First-principles data

Mn3WO6 in R-3, rhombohedral, (10-10) slab
functional: DFT-r2SCAN
surface energy σ: 1.07 J/m2

YCuTe2 in P2/m, monoclinic
functional: DFT-r2SCAN
cell volume per atom: 28.0 Å3/atom